{"compound": "ordered Ga0.125Al0.875N", "space_group": "Cm", "system": "interstitial argon (Ar_i), ordered alloy", "method": "DD-RSH-CAM", "remark": "the guest may have taken a host atom's site; this charge state isn't settled", "shortest Ar–Al separation, defect charge +3 [angstrom]": 2.43}